Computed values

[Ta(C<sub>6</sub>H<sub>5</sub>O)(OH)<sub>5</sub>]- (solvent: water), octahedral, singlet, ligand bound by 1 phenolic O; ligand, in any protonation state: phenolate / B3LYP-D4/C-PCM with no outer waters / O–H distance for the bond involving the most positive hydrogen atom 0.968 Å / vibrational zero-point energy 413.5 kJ/mol / coordination number of tantalum 6
[Mn(NH<sub>3</sub>)<sub>5</sub>(H<sub>2</sub>O)]3+ in water, spin quintet, in an octahedral ligand field / B3LYP-D4/C-PCM with no outer waters / O–H distance for the bond involving the most positive hydrogen atom 0.971 Å / vibrational zero-point energy 573.2 kJ/mol / coordination number of manganese 6
aqueous [Pb(HPO4)(H2O)4], roughly square pyramidal, singlet, ligand bound by 1 phosphoryl O, protonated at phosphoryl O; ligand, in any protonation state: phosphate / B3LYP-D4/C-PCM with no outer waters / O–H distance for the bond involving the most positive hydrogen atom 0.972 Å / vibrational zero-point energy 326.4 kJ/mol / coordination number of lead 5
aqueous [TeF4(OH)]⁻, distorted square pyramidal, singlet / B3LYP-D4/C-PCM with no outer waters / O–H distance for the bond involving the most positive hydrogen atom 0.975 Å / vibrational zero-point energy 51.6 kJ/mol / coordination number of tellurium 5
aqueous [Rh(NH3)3(H2O)3]³⁺, octahedral, singlet / B3LYP-D4/C-PCM with no outer waters / O–H distance for the bond involving the most positive hydrogen atom 0.974 Å / vibrational zero-point energy 521.9 kJ/mol / coordination number of rhodium 6
[Bi(C<sub>6</sub>H<sub>5</sub>O<sub>2</sub>)(H<sub>2</sub>O)<sub>6</sub>]2+ cation in aqueous media, distorted pentagonal bipyramidal, singlet, ligand bound by 1 phenolic O, protonated at phenolic O; ligand, in any protonation state: catecholate / B3LYP-D4/C-PCM with no outer waters / O–H distance for the bond involving the most positive hydrogen atom 0.972 Å / vibrational zero-point energy 642.6 kJ/mol / coordination number of bismuth 7
[Sb(H<sub>3</sub>SiO<sub>4</sub>)<sub>2</sub>(OH)(H<sub>2</sub>O)](aq), seesaw, singlet, ligand bound by 2 O, protonated at O ×6; ligand, in any protonation state: silicate / B3LYP-D4/C-PCM with no outer waters / O–H distance for the bond involving the most positive hydrogen atom 0.969 Å / vibrational zero-point energy 350.8 kJ/mol / coordination number of antimony 4